Computed values

crystal  symmetry  method  remark  highest zone-center phonon frequency [cm⁻¹]
Ag₂CaSiS₄  I222  DFT-PBEsol  without LO-TO splitting  504
Ruddlesden–Popper Ti₂Sr₃O₇  -  r2SCAN+D3(BJ)-ATM  without LO-TO splitting  696